Calculated properties

Mg4Te7O [R3, #146] was studied in B1WC (remark: doubtful: it includes the strain energy of another functional's geometry), where its formation energy referenced to the Pa-3 phases of MgO2 and MgTe2 equals 53.47 meV atom⁻¹.